| compound | space group | functional | distance to the next valence band [eV] |
|---|---|---|---|
| Rb₄Nb₂Si₈O₂₃ | #2 | DFT (r2SCAN) | 0.06 |
| SrLaAgSe₂S | #63 | r2SCAN+rVV10 | 0.00 |
| Cu₂MoSe₄ (copper molybdenum selenide) | #111 | r2SCAN+rVV10 | 0.00 |
| NaSeH | #160 | DFT (r2SCAN) | 0.00 |